First-principles data

rev-vdW-DF2 predicts that the reaction Rh(PF3)* → Rh* + PF3* on Si-terminated MnP-type RhSi(011) (axes b < a < c) (remark: this method missed its lab check) has an activation barrier from the adsorbed reactant of 1.48 eV.
RPBE//rev-vdW-DF2 predicts that Al(N(CH3)2)Cp adsorbed on Al-terminated Al3Ti(110) (remark: the same calculation in rev-vdW-DF2 missed its lab check) has a formation energy (against Al(s), CH4(g), NH3(g) and H2(g)) of 7.74 eV.
PBE0-D3(BJ)/SMD//B3LYP-D4 predicts that the oxidation of the Si-Sn bond in the SiGeSn cluster model Si(OH)3-SnH3 by aqueous peracetic acid (3 extra explicit H2O, [etchant] = 1 M, multistep oxidation pathway) (remark: this method missed its lab check) has a Gibbs energy of the product complex relative to the separated reactants (25 °C) of -444.9 kJ/mol.
DD-r²SCAN predicts that Al on Hf's site next to a vacancy of O in HfO2 [Pca21] (in its lowest form at each charge) (remark: not checked against measurements) has a transition level above valence band (0/-1) of 4.91 eV, a pressure coefficient of the transition level's height above the valence band (0/-1) of 7 meV/GPa and a pressure coefficient of the transition level's depth below the conduction band (0/-1) of 4 meV/GPa.
DFT (LDA) gives polar orthorhombic (Pca21) Hf0.5Zr0.5O2 with Al on 6.25% of the cation sites and W on 3.12% of the cation sites (stress-free, one quasi-random Zr15Hf14Al2WO64 cell, single domain, axis 1 the long one and 3 along the polarization as counted from fluorite) (remark: not checked against measurements) an elastic constant C44 of 85 GPa, an elastic constant C55 of 85 GPa and an elastic constant C66 of 122 GPa.
LAK + Landauer transport predicts that the C11b MoSi2(110) / about 5 Å of melt-quenched TiN / C11b MoSi2(110) junction (small samples, N = 3, lowest-energy one taken, film stack named from the bottom layer upward, close-packed directions parallel) (remark: the same calculation in r2SCAN missed its lab check on sharp joins of pure metals; a learned potential made the glass; the film has reacted with the leads; sensitive to the cell, as the crystal has few channels) has a specific resistance of 23.2 fΩ m², a mean electron reflection probability of 70.9 % and a Landauer conductance per area of 0.03056 ×10¹⁵ S/m².
hybrid DFT (HSE06) gives fluorine in an interstitial position neighboring fluorine in an interstitial position (F_i–F_i) in α-quartz SiO2 [P3_221, no. 154] (charge -1, spin 1/2, about C1 symmetry, nucleus: F with 1 Si at 1.66 Å, part of the defect, 3.49 Å from the atom with the most spin) (remark: this charge is never the stable one; HSE06, which gave the structure, may spread the hole too far; in a test radical the isotropic part was over 25% off the all-electron value) an isotropic ¹⁹F hyperfine coupling a of 1.49 MHz and an axial ¹⁹F hyperfine coupling b (A∥ = a + 2b) of 20.2 MHz.
ωB97X-D3(BJ) gives gaseous PhCHO⁺ (doublet, cation of: benzaldehyde) a C-O bond length of 1.202 Å, a shortest C-H bond length of 1.094 Å, a longest C-H bond length of 1.112 Å, a shortest C-C bond length of 1.375 Å and a longest C-C bond length of 1.509 Å.
transition-state theory on rev-vdW-DF2//r²SCAN+rVV10 gives tricarbonyl(1,3-cyclohexadiene)ruthenium adsorbed on a full inhibitor layer of trimethoxy(propyl)silane (bound by Si(nPr)(OMe)3 → SiC6H15O3* + ½ H2; 1.9 per nm²), less one molecule per cell, on bare Ru(0001) (1.57 nm² cell, gas at 10 Pa) (remark: not checked against measurements; with estimated vibrations) a log10 of the equilibrium fractional coverage by the intact molecule, ignoring reactions (250 °C) of -6.1.
ωB97M-V/SMD//B3LYP-D4 gives the second intermediate in the aqueous cleavage of the Ge-O bond of GeCl3-OGeH3 (a cluster model of GeO2) by F⁻ (3 further explicit waters, etchant at 1 mol/L, associative path; at this point: adduct) a Ge-O Wiberg bond order (bond to the leaving group) of 0.64, an intrinsic atomic orbital charge on the central Ge of 1.33 e, an intrinsic atomic orbital charge on the leaving O of -0.92 e and a Ge-F Wiberg bond order (new bond) of 0.49.
HSE06 (partly with r²SCAN force constants) + T-matrix and Boltzmann transport gives a substitutional nickel atom (Ni_C) in cubic diamond (C) (charge state -1, 3 unpaired electrons, free-carrier scattering neglected) (remark: the same calculation in r2SCAN missed its lab check on dopants that give free carriers; leaves out scattering by the defect's spin or reorientation; from a small supercell, whose images affect the defect strongly) a lattice thermal conductivity at 300 K (1e17 defects/cm³) of 2590 W/(m K), a lattice thermal conductivity at 300 K (1e18 defects/cm³) of 2420 W/(m K), a lattice thermal conductivity at 300 K (1e19 defects/cm³) of 1720 W/(m K) and a lattice thermal conductivity at 300 K (1e20 defects/cm³) of 669 W/(m K).
scalar-relativistic r²SCAN predicts that an isolated system of one neutral arsenic atom and one neutral lutetium atom (lowest-energy electronic solution found, classical scattering integral over the repulsive part of the pair potential, Lu impact on As at rest, energy as E_lab) (remark: not checked against measurements) has a nuclear stopping cross section (at 334 eV) of 648 eV Å², a nuclear stopping cross section (at 1001 eV) of 1240 eV Å², a nuclear stopping cross section (at 3335 eV) of 2340 eV Å² and a nuclear stopping cross section (at 10006 eV) of 3930 eV Å².
PBEsol (partly with r²SCAN force constants) + T-matrix and Boltzmann transport gives a gadolinium dopant on a magnesium site (Gd_Mg) in cubic Mg1 O1 [Fm-3m, no. 225] (q = +1, defect density 1×10²⁰ cm⁻³, without phonon-carrier scattering) (remark: the same calculation in r2SCAN missed its lab check on dopants that give free carriers; the defect's scattering is probably a little low) a lattice thermal conductivity at 200 K of 48.3 W/(m K), a lattice thermal conductivity at 400 K of 28.2 W/(m K) and a lattice thermal conductivity at 600 K of 19.3 W/(m K).
RPBE//r²SCAN+rVV10 gives the reaction GeH3* → GeH2* + H* (decomposition of an adsorbed fragment; the group's H moves to a surface Si atom that is three or more bonds from its site, and its Ge atom bonds to a surface Si atom that is bonded to its site) at the two atoms of one dimer (Si-GeH3 and Si-H) on otherwise clean silicon(001)-2×1 with one carbon atom in the nearest like top site not bonded to the site (surface supercell of 2.36 nm²) (remark: r2SCAN+rVV10 missed its lab check on barriers; a bare dimer is flat rather than buckled in some state; a higher saddle may lie on the way; a spin crossing wasn't calculated; a structure isn't fully relaxed) an activation barrier of 0.97 eV and a reverse barrier of 0.53 eV.
r²SCAN+rVV10//rev-vdW-DF2 predicts that Al(2,4-pentanedionato)(CH3)2 adsorbed on the (110) face of Mo (acac: acetylacetonate) (remark: the same calculation in rev-vdW-DF2 missed its lab check; some starts fell apart, so it may be short-lived) has an adsorption energy (negative if bound) of -3.40 eV and a formation energy (against Al(s), CH4(g), H2O(g) and H2(g)) of 1.97 eV.
DFT (LDA) predicts that an anatase TiO2 supercell of 8 formula units with 1 Ti replaced by Al and 1 Li added interstitially (most stable configuration found, fully relaxed cell, P222 symmetry, ideal anatase axes with a ≤ b) (remark: the same calculation in r2SCAN+rVV10 missed its lab check) has a soft-mode frequency along a of 227 cm-1, a soft-mode frequency along b of 227 cm-1, a soft-mode frequency along c of 72 cm-1, a soft-mode share of the ionic permittivity along a of 0.16, a soft-mode share of the ionic permittivity along b of 0.16 and a soft-mode share of the ionic permittivity along c of 0.30.
rev-vdW-DF2 gives the reaction Co(iPr-amd)* + H* → Co* + HiPr-amd* on Si-terminated CoSi2(111) (HiPr-amd: N,N'-diisopropylacetamidine, iPr-amd: N,N'-diisopropylacetamidinate) (remark: the saddle is only one stage's, and another may be higher; DFT didn't follow the whole path) a Co-N distance in the transition state (breaking bond) of 2.01 Å, a N-H distance in the transition state (forming bond) of 1.40 Å, a magnitude of the transition state's imaginary frequency (rigid slab) of 988 cm-1, a net Bader charge on the adsorbate in the transition state of -0.58 e and a zero-point correction to the forward barrier of -0.03 eV.
DD-PBE0 on HSE06 geometries gives an iron dopant on a titanium site (Fe_Ti) in anatase TiO2 (charge -2, spin 2, about D2d symmetry, nucleus: Ti with 6 O at 1.83 to 2.00 Å, 3.75 Å from the atom with the most spin, mean of 4 alike) (remark: hardly checked against measurements for such a metal) an isotropic ⁴⁷Ti hyperfine coupling a of -0.60 MHz and an axial ⁴⁷Ti hyperfine coupling b (A∥ = a + 2b) of 0.20 MHz.
PBE0-D3(BJ)//ωB97X-D3(BJ) gives gaseous MoCp2H (name: bis(cyclopentadienyl)hydridomolybdenum) (remark: not checked against measurements) a vertical ionization energy of 6.12 eV, an adiabatic ionization energy of 5.99 eV, a vertical electron affinity of 0.42 eV, an adiabatic electron affinity of 0.57 eV and an anion vertical detachment energy of 0.61 eV.
r²SCAN+rVV10 gives the reaction N-SiH2(NEt2)* + NH2 → N-SiH(NEt2)* + NH3 (hydrogen abstraction by a radical; following N-H* + SiH2(NEt2)2 → N-SiH2(NEt2)* + HNEt2; the grafted Si is bonded to one NH of the surface) on β-Si3N4(0001) with 6.0 NH2 and 6.0 NH per nm² (1.50 nm² cell) a highest occupied level of the slab (before the step, relative to vacuum) of -4.36 eV, a lowest unoccupied level of the slab (before the step, relative to vacuum) of -0.60 eV and a change in the cell's outward dipole (at the transition state, from the surface before the step) of 0.20 e Å.
binary-encounter-Bethe (BEB) theory on Hartree-Fock orbitals with an ωB97M-V threshold gives gaseous NMe2 (name: dimethylaminyl radical) (remark: not checked against measurements; its ionization threshold is unsure) an electron-impact ionization rate coefficient (Maxwellian electrons, kT = 2 eV) of 1.2e-16 m³/s, an electron-impact ionization rate coefficient (Maxwellian electrons, kT = 3 eV) of 1.1e-15 m³/s, an electron-impact ionization rate coefficient (Maxwellian electrons, kT = 5 eV) of 7.8e-15 m³/s and an electron-impact ionization rate coefficient (Maxwellian electrons, kT = 10 eV) of 4.5e-14 m³/s.
r²SCAN + T-matrix and Boltzmann transport gives zinc in an interstitial position (Zn_i) in 2H-AlN (N_defect = 1E+20 cm-3, zero defect charge) (remark: this method missed its lab check) a lattice thermal conductivity at 300 K (perpendicular to c) of 118 W/(m K) and a lattice thermal conductivity at 300 K (along c) of 106 W/(m K).
DD-PBE0 predicts that O-vacancy defect in a-InGaZnO4 cooled at 270 K ps⁻¹ (averaged over sites) (remark: a learned potential made the glass; not checked against measurements; some of its traps are shallow in r2SCAN, and may ionise in a larger cell) has a transition level below conduction band (+2/0) of 0.30 eV, a transition level below conduction band (+2/0, after any downhill hop at each charge) of 0.24 eV and a transition level below conduction band (+2/0, with both charges kept at one site) of 0.45 eV.
PBE0-D3(BJ)/SMD//B3LYP-D4 with no outer waters gives the aqueous conversion of [NiF2(H2O)4] (octahedral, triplet) to [NiF2(H2O)3] (square pyramidal, triplet) (water gained or lost referenced to the liquid) (remark: not checked against measurements) a standard Gibbs energy change at 25 °C of 9.2 kJ/mol.